Computed values

Compound	Space group	Method	Density of states within about 0.2 eV of the Fermi energy [states/eV per atom]
Pd₂ScMg₂	C2/m, monoclinic	HSE12	0.285